DFT results

Within PBE, a Sb_Si center in SiGe (No. 164) (on 1 of 18 sublattice sites) is found to have a cell length a of 3.981 Å, a lattice parameter c of 6.543 Å, an average nearest-neighbor distance at the 4-coordinate dopant site of 2.636 Å and a relative change in volume per atom of 1.770 %. Mg2Pr (No. 141) was studied in PBE, where its cell length a equals 6.182 Å, its lattice parameter c equals 8.710 Å, its density equals 3.782 g/cc, its mean nearest-neighbour distance equals 3.261 Å and its average distance from Pr to its 16 nearest neighbors equals 3.660 Å. Within PBE, a vanadium atom occupying a Ti lattice site in anti-CdI2-type dititanium monoxide (No. 164) (dopant: V, 25%) is found to have a cell length a of 2.946 Å, a lattice parameter c of 4.752 Å, an average nearest-neighbor distance at the 3-coordinate dopant site of 2.081 Å and a relative change in volume per atom of -3.408 %. A Ge_Al center (site 1 of 3) in InAlPAs (No. 25) (on 1 of 6 sublattice sites) was studied in PBEsol, where its cell length a equals 4.119 Å, its unit-cell parameter b equals 4.098 Å, its lattice parameter c equals 17.14 Å, its average nearest-neighbor distance at the 4-coordinate dopant site equals 2.423 Å and its relative change in volume per atom equals 0.370 %.